Calculated properties

[hybrid DFT (HSE06)] TiNbRuAl5 [P4/mmm] (remark: doubtful: it includes the strain energy of another functional's geometry): formation energy = -0.41 eV per atom
[DFT (PBEsol)] Ti3W5 [Pmm2]: elastic Debye temperature = 220.5 K